Computed values

r2SCAN gives SnBi2SrO6 in R3 a distance between the nearest tin and oxygen atoms of 2.06 Å, a distance between the nearest bismuth and oxygen atoms of 2.24 Å and a distance between the nearest strontium and oxygen atoms of 2.40 Å. r2SCAN gives GaFe2La in Pmma a Fe–Fe nearest-neighbor distance of 2.46 Å, a distance between the nearest iron and gallium atoms of 2.54 Å and a distance between the nearest lanthanum and iron atoms of 2.98 Å. r2SCAN gives IrCoLaGe2 in I-4m2 a distance between the nearest cobalt and germanium atoms of 2.43 Å, a distance between the nearest iridium and germanium atoms of 2.43 Å and a distance between the nearest lanthanum and germanium atoms of 3.28 Å. r2SCAN gives Cu2AgNaSe2 in P-3m1 a distance between the nearest copper and selenium atoms of 2.40 Å, a distance between the nearest silver and copper atoms of 2.80 Å and a distance between the nearest sodium and selenium atoms of 3.06 Å. r2SCAN gives Cu2LaCa in P6_3/mmc a Cu–Cu nearest-neighbor distance of 2.46 Å, a distance between the nearest lanthanum and copper atoms of 3.03 Å and a distance between the nearest calcium and copper atoms of 3.05 Å. r2SCAN gives Y2AuZn in Pm a distance between the nearest gold and zinc atoms of 2.88 Å, a distance between the nearest yttrium and gold atoms of 2.95 Å and a distance between the nearest yttrium and zinc atoms of 3.00 Å. r2SCAN gives Zn8Cu4Y in I4/mmm a Cu–Cu nearest-neighbor distance of 2.45 Å, a distance between the nearest copper and zinc atoms of 2.51 Å, a Zn–Zn nearest-neighbor distance of 2.62 Å and a distance between the nearest yttrium and zinc atoms of 3.03 Å. r2SCAN gives GaVPt2 in P4/mmm a distance between the nearest platinum and gallium atoms of 2.68 Å and a distance between the nearest platinum and vanadium atoms of 2.76 Å.